Calculated properties

1. PZT 50/50 (space group R3m), point defect Clᵢ: DFT-HSE06 (remark: the guest may have taken a host atom's site; this charge state isn't settled) distance from the Cl atom to its nearest neighbour, Ti (charge +1) 2.38 Å
2. tetragonal lead titanate, point defect Cl(O), lattice site of multiplicity 1 and Wyckoff letter b, bonded to 1 Ti, bond lengths averaging 1.76 Å: DD-RSH-CAM distance from the Cl atom to its nearest neighbour, Ti (charge +1) 2.40 Å, displacement of the Cl atom from the lattice site (charge +1) 0.02 Å, distance from the Cl atom to its nearest neighbour, Ti (charge 0) 2.36 Å, displacement of the Cl atom from the lattice site (charge 0) 0.03 Å
3. cubic strontium titanate, point defect Cl(O): DFT-HSE06 distance from the Cl atom to its nearest neighbour, Ti (charge +1) 2.32 Å, displacement of the Cl atom from the lattice site (charge +1) 0.29 Å
4. tetragonal barium titanate (space group P4mm), point defect Cl(O), lattice site of multiplicity 1 and Wyckoff letter b, bonded to 2 Ti, bond lengths averaging 2.05 Å: DFT-r2SCAN (remark: the perfect host is probably unstable at 0 K) distance from the Cl atom to its nearest neighbour, Ti (charge +1) 2.37 Å, displacement of the Cl atom from the lattice site (charge +1) 0.07 Å